{"compound": "AgTaO3–CaSnO3 heterointerface, coherently strained to (001)-oriented GdScO3", "method": "a dielectric-dependent hybrid with spin–orbit coupling", "remark": "this method failed a lab check: barrier for electrons", "electron barrier from the first layer into the second [eV]": 0.354}
{"compound": "Si0.90625Ge0.09375–Si0.65625Ge0.34375 heterointerface, coherently strained to (001)-oriented Si", "method": "HSE06 with spin–orbit coupling", "electron barrier from the first layer into the second [eV]": 0.0872, "hole barrier from the first layer into the second [eV]": -0.258, "theoretical first layer's gap [eV]": 1.05, "theoretical second layer's gap [eV]": 0.875}
{"compound": "β-Al0.5Ga1.5O3/β-Al1.5In0.25Ga0.25O3 on β-Al1.5Ga0.5O3(010)", "method": "a dielectric-dependent hybrid with spin–orbit coupling", "electron barrier from the first layer into the second [eV]": 0.431, "theoretical first layer's gap [eV]": 5.74, "theoretical second layer's gap [eV]": 6.49}
{"compound": "Ge–AlAs heterointerface, coherently strained to (110)-oriented GaAs", "method": "HSE06 with spin–orbit coupling", "remark": "this method failed a lab check: barrier for electrons", "electron barrier from the first layer into the second [eV]": -0.000706, "measured": "the interface of Ge with AlAs: conduction band offset 0.55 eV (AlAs's edge is the higher, 300 K)"}
{"compound": "SrGeO3/PbTiO3 on CaTiO3(001)", "method": "a dielectric-dependent hybrid with spin–orbit coupling", "remark": "this method failed a lab check: barrier for electrons", "electron barrier from the first layer into the second [eV]": 1.12}
{"compound": "In0.75Ga0.25As–AlAs0.375Sb0.625 heterointerface, coherently strained to (001)-oriented In0.75Al0.25As", "method": "HSE06 with spin–orbit coupling", "electron barrier from the first layer into the second [eV]": 1.11, "hole barrier from the first layer into the second [eV]": -0.0448, "theoretical first layer's gap [eV]": 0.415, "theoretical second layer's gap [eV]": 1.48}
{"compound": "GaAs0.0625Sb0.9375/In0.0625Al0.9375As on InP(001)", "method": "HSE06 with spin–orbit coupling", "electron barrier from the first layer into the second [eV]": -0.227, "hole barrier from the first layer into the second [eV]": 1.20, "theoretical first layer's gap [eV]": 0.688, "theoretical second layer's gap [eV]": 1.66}
{"compound": "ZnTe–MgSe heterointerface, coherently strained to (001)-oriented MgSe", "method": "HSE06 with spin–orbit coupling", "electron barrier from the first layer into the second [eV]": -0.415, "hole barrier from the first layer into the second [eV]": 1.92, "theoretical first layer's gap [eV]": 2.02, "theoretical second layer's gap [eV]": 3.52}
{"compound": "In0.1875Al0.8125As–In0.0625Al0.0625Ga0.875Sb heterointerface, coherently strained to (001)-oriented In0.625Al0.375As", "method": "HSE06 with spin–orbit coupling", "electron barrier from the first layer into the second [eV]": 0.131, "hole barrier from the first layer into the second [eV]": -1.15, "theoretical first layer's gap [eV]": 1.68, "theoretical second layer's gap [eV]": 0.669}
{"compound": "Ge–Si0.625Ge0.375 heterointerface, coherently strained to (001)-oriented Si0.3125Ge0.6875", "method": "HSE06 with spin–orbit coupling", "electron barrier from the first layer into the second [eV]": -0.404, "hole barrier from the first layer into the second [eV]": 0.510, "theoretical first layer's gap [eV]": 0.699, "theoretical second layer's gap [eV]": 0.805}
{"compound": "Si–Si0.96875Sn0.03125 heterointerface, coherently strained to (001)-oriented Si", "method": "HSE06 with spin–orbit coupling", "electron barrier from the first layer into the second [eV]": -0.0109, "hole barrier from the first layer into the second [eV]": -0.141, "theoretical first layer's gap [eV]": 1.12, "theoretical second layer's gap [eV]": 0.971}
{"compound": "GaAs0.6875Sb0.3125–In0.0625Al0.8125Ga0.125As heterointerface, coherently strained to (001)-oriented In0.0625Al0.9375As", "method": "HSE06 with spin–orbit coupling", "electron barrier from the first layer into the second [eV]": 0.185, "hole barrier from the first layer into the second [eV]": 0.901, "theoretical first layer's gap [eV]": 0.882, "theoretical second layer's gap [eV]": 1.97}
{"compound": "In0.375Ga0.625As/In0.25Al0.75As on In0.25Al0.75As(001)", "method": "HSE06 with spin–orbit coupling", "electron barrier from the first layer into the second [eV]": 0.726, "hole barrier from the first layer into the second [eV]": 0.439, "theoretical first layer's gap [eV]": 0.764, "theoretical second layer's gap [eV]": 1.93}
{"compound": "CdTe/Cd0.1875Mg0.8125Se0.375Te0.625 on CdTe(001)", "method": "HSE06 with spin–orbit coupling", "electron barrier from the first layer into the second [eV]": 0.490, "hole barrier from the first layer into the second [eV]": 0.570, "theoretical first layer's gap [eV]": 1.27, "theoretical second layer's gap [eV]": 2.33}
{"compound": "InAs/InAs0.125P0.875 on InP(001)", "method": "HSE06 with spin–orbit coupling", "electron barrier from the first layer into the second [eV]": 0.415, "hole barrier from the first layer into the second [eV]": 0.501, "theoretical first layer's gap [eV]": 0.319, "theoretical second layer's gap [eV]": 1.23}
{"compound": "CdTe–ZnTe heterointerface, coherently strained to (110)-oriented Zn0.5Cd0.5Te", "method": "HSE06 with spin–orbit coupling", "electron barrier from the first layer into the second [eV]": 0.247, "hole barrier from the first layer into the second [eV]": 0.0836, "theoretical first layer's gap [eV]": 1.21, "theoretical second layer's gap [eV]": 1.55, "measured": "the interface of ZnTe with CdTe: valence band offset 0.1 eV (ZnTe's edge is the higher, film, (-1-1-1) face, (111)B orientation, average of both growth orders, 6.5% lattice mismatch, core-level XPS)"}